Calculated properties

Q: What does RPBE give for marcasite-type RuAs₂ [Pnnm] (remark: without LO-TO splitting)?
A: The highest Γ-point phonon frequency is 287 cm-1.

Task: estimate the r2SCAN result for NiAs-type MnSe [P6₃/mmc] (biaxial ε∥ = +2%, (0001) plane) (remark: without LO-TO splitting).
Answer: highest Γ-point phonon frequency 214 cm-1

Q: What does rev-vdW-DF2 give for Au₂Ga [I4/mmm] (remark: without LO-TO splitting)?
A: The highest Γ-point phonon frequency is 125 cm-1.

Task: estimate the PET-MAD-S 1.6 (machine-learned potential) result for Na₆SbBi [P6̄m2] (under uniaxial strain of +2% in the [0001] direction, other dimensions fixed) (remark: without LO-TO splitting).
Answer: highest Γ-point phonon frequency 189 cm-1